DFT results

ωB97X-D3(BJ) run on oxidative addition RhCl3(g) + SiHCl3(g) → RhH(SiCl3)Cl3(g) (remark: a species has a lower, rearranged form; the bond is only partly broken in the product) finished: partial charge on the product's rhodium atom (Hirshfeld scheme) = 0.38 e
ωB97X-D3(BJ) run on the gas-phase oxidative addition Rh(C2H4)2(acac) + CH3OH → RhH(C2H4)2(CH3O)(acac), acac: acetylacetonate finished: partial charge on the product's rhodium atom (Hirshfeld scheme) = 0.49 e
ωB97X-D3(BJ) run on oxidative addition RhCl(CO)2(g) + PH3(g) → RhH(PH2)Cl(CO)2(g) (remark: a species has a lower, rearranged form; the bond is only partly broken in the product) finished: partial charge on the product's rhodium atom (Hirshfeld scheme) = 0.18 e